Crystal; Method; Remark; Result
a single Si adatom on bare ZrN(100); r2SCAN+rVV10; the program warned about an electronic state; "adatom–N bond length (shortest) at the most stable site 1.85 Å; Δz from the clean surface's topmost atom, at the most stable binding site 1.63 Å; q_Bader at the most stable adsorption site -0.32 e; adatom local spin magnetic moment, magnitude, by Hirshfeld analysis at the energetically most favorable site 0.00 μB"
Y/β-Mo2N(001) (single adatom, clean surface); rev-vdW-DF2; -; "adatom–N bond length (shortest) at the most stable site 2.17 Å; Δz from the clean surface's topmost atom, at the most stable binding site 1.90 Å; q_Bader at the most stable adsorption site 1.08 e; adatom local spin magnetic moment, magnitude, by Hirshfeld analysis at the energetically most favorable site 0.00 μB"
isolated Co adatom on Pt(111) covered with 0.25 ML of N; r2SCAN+rVV10; the added element's arrangement is assumed; "closest N separation at the diffusion saddle point (lowest-barrier hop) 1.77 Å; vertical distance above the clean surface's outermost atom at the saddle of the minimum-barrier hop 0.82 Å; Bader charge at the transition state for the most favourable hop 0.79 e; abs(m_s) of the adatom from Hirshfeld partitioning, saddle point of the lowest-barrier hop 2.06 μB"